Compound & Symmetry & Functional & Formation energy [eV per atom] \\
\hline
Li4Fe2WTeO12 & #1 & r2SCAN+U & -1.77 \\